Simulation summary

Calculations on interstitial fluorine diffusion in Ni (path: the lowest for long-range travel) with GGA-PBEsol (remark: the same calculation in RPBE missed its lab check) yield a ΔP_iso, saddle minus orientation-averaged ground state, positive when expanding the crystal of -0.70 eV.